Simulation summary

According to HSE06@PBE, the (10-10) surface plane of Mg2SnZn3S3Se3 (P31m) (18.1 Å film) has an electron affinity of 3.27 eV.
Measurements on SiC (4H, P63mc) find an electron affinity of 3.55 eV. At the HSE06 level, a freestanding sheet of SiC (carborundum) (P-6m2) (2 layers) (remark: doubtful) shows an electron affinity of 2.90 eV.
According to PBE+D3(BJ), a neutral selenium vacancy (V(Se)) in a sheet of Ga2TeSe (36-atom cell) (remark: doubtful) has an electron affinity of 4.34 eV.
At the PBE0@PBE level, the (100) surface plane of orthorhombic magnesium silicon nitride (Pna2_1) (10.6 Å film) shows an electron affinity of 1.87 eV.
At the PBE level, the (100) surface plane of Na3AsSe4 (P-42_1c) (18.6 Å film) shows an electron affinity of 4.79 eV.
According to PBE+D3(BJ), a sheet of InB2N3 has an electron affinity of 1.69 eV.
At the HSE06 level, a sheet of CdCl2-type CoCl2 (R-3m) (1 layer) (remark: doubtful: the differences between the cells may be largely numerical noise or rounding) shows an electron affinity of 3.97 eV.
Experimentally, HfO2 (phase not stated) has an electron affinity of 2.7 eV. According to PBEsol, the (001) surface plane of anatase hafnium(IV) oxide (I4_1/amd) (13.1 Å film) has an electron affinity of 2.31 eV.
At the HSE06@PBE level, Ga substituting for Sn in a sheet of SnPS3 (1 in 6) shows an electron affinity of 4.75 eV.
According to PBEsol, the (001) surface of YNbO4 (P21) (10.6 Å film) (remark: doubtful) has an electron affinity of 1.15 eV.
At the PBEsol level, a (100) slab of Al5P3As2 (about 8 Å thick ({110} on the underlying cubic axes)) shows an electron affinity of 4.33 eV.
In experiments on SnS2 (P-3m1), the electron affinity is 4.24 eV. According to LDA, a freestanding sheet of 4H-stannic sulfide (P6_3mc) (4 layers) (remark: doubtful) has an electron affinity of 5.69 eV.
In experiments on ZnSe (F-43m), the electron affinity is 3.9 eV. At the PBEsol level, the (11-20) surface plane of 2H-zinc monoselenide (6.0 Å film) shows an electron affinity of 3.61 eV.
At the r²SCAN+D4 level, a sheet of CdCl2-type CdBr2 (R-3m) (3 layers) shows an electron affinity of 3.99 eV.
At the rSCAN level, the (100) surface of Zn3SSe2 (Cmc21) (11.7 Å film) shows an electron affinity of 3.56 eV.
According to SCAN, a freestanding sheet of Sb6STe8 (C2/m) (2 layers) has an electron affinity of 4.40 eV.
According to LDA, the (001) surface of InI (Cmcm) (4.7 Å film) has an electron affinity of 3.62 eV.
According to r2SCAN, a sheet of SnSSe (remark: doubtful) has an electron affinity of 5.23 eV.
According to r2SCAN, the (010) surface plane of CsO (caesium peroxide) (Immm) (6.4 Å film) has an electron affinity of 0.74 eV.
According to PBE, the (11-20) surface plane of CdHgSSe (R3m) (6.3 Å film) has an electron affinity of 4.05 eV.
At the r2SCAN level, a sheet of In2Ga2SSe3 (Cm) (1 layer) (remark: doubtful) shows an electron affinity of 4.26 eV.
According to PBE, the (010) surface of NaLiO8Cl2 (Amm2) (6.8 Å film) has an electron affinity of 2.31 eV.
According to RPBE, the (110) surface plane of Li4NH (lithium nitride hydride) (I4_1/a) (8.5 Å film) has an electron affinity of 1.21 eV.
According to TPSS, the (100) surface plane of Ge2Si (Pmn2_1) (4.0 Å film, hydrogen-capped) has an electron affinity of 2.84 eV.